First-principles data

Lu₃SbO₇ [No. 63]
functional: r²SCAN
density: 9.01 g/cm³
energy above competing phases: -31 meV/atom
cohesive energy: 6.38 eV/atom

Ag₂CdGeSe₄ [No. 7]
functional: r²SCAN+rVV10
density: 5.73 g/cm³
energy above competing phases: 7 meV/atom
cohesive energy: 3.17 eV/atom